compound; case; functional; remark; saddle-point energy measured from the neutral passivated site and a gas-phase NH₃ molecule at infinite separation [eV]
silicon dangling bond with three carbon back bonds near the interface between SiO₂ and the polar surfaces of 4H-SiC; 0.8 Å into the 4H-SiC from interface 1, the Si face, (0001), of 4H-SiC against SiO2, total charge 0, reaction: Si-H + NH3 → Si-NH2 + H2; HISS; "one path at one site in one model; the bonds that change differ from those named; more than one step, with one saddle converged; not checked against measurements"; 2.31
Si DB backed by three N atoms near the interface of Si₃N₄ with the polar faces of GaN; 5.1 Å into the amorphous Si3N4 from interface 2, the N face, (000-1), of GaN against Si3N4, total charge 0, reaction: among the atoms of Si-H + NH3, a step that breaks Si-H, Si-H and N-H and forms Si-H, Si-H and H-N; RPBE; "one path at one site in one model; a more direct path may be much lower; not checked against measurements"; 3.33
a Si dangling bond (backed by one Ge, one O and one Si) near the interface of HfO2/SiO2 on Si0.75Ge0.25(001) strained to Si; 0.6 Å into the Si0.75Ge0.25 from interface 1, the upper (001) face of Si0.75Ge0.25 against SiO2, total charge 0, reaction: Si-H + NH3 → Si-NH2 + H2; HISS; "one path at one site in one model; an end point may not be fully relaxed; more than one step, with one saddle converged; not checked against measurements"; 2.17
a Si dangling bond (backed by three O) near the interface of SiO2 on Si(001) (model 2); 2.6 Å into the amorphous SiO2 from interface 1, total charge 0, reaction: Si-H + NH3 → Si-NH2 + H2; HSE06; "one path at one site in one model; an end point may not be fully relaxed; more than one step, with one saddle converged; not checked against measurements"; 2.21